DFT results

Crystal & Symmetry & Case & Theory & Electron affinity χ [eV] \\
\hline
rhombohedral AlInCdO$_4$ & R3m, rhombohedral & (11$\bar{2}$0) face, 6.6 Å film & PBE & 4.6 \\
rhombohedral Ca$_2$NF & R$\bar{3}$m, rhombohedral & (11$\bar{2}$0) face, 7.1 Å film & PBE+D3 & 1.9 \\
tetragonal Bi$_2$O$_2$Se & I4/mmm, tetragonal & (101) face, 11.2 Å film & PBE+D4 & 3.3 \\
ilmenite NaSbO3 & R-3 & (11-20) surface, 8.0 Å film & HSE06 & 4.5 \\
rhombohedral CdMgS$_2$ & R$\bar{3}$m, rhombohedral & (11$\bar{2}$0) face, 3.8 Å film & HSE06@PBE & 3.8 \\
trigonal Al$_2$GaP$_2$As & P3m1, trigonal & (11$\bar{2}$0) face, 7.8 Å film & revPBE+D3(BJ) & 4.1 \\
CdZnSSe & P3m1 & (11-20) surface, 6.2 Å film & PW91 & 4.0 \\
1T-PtSe2 & P-3m1 & sheet, 2 layers & PBE+D3(BJ) & 4.6 \\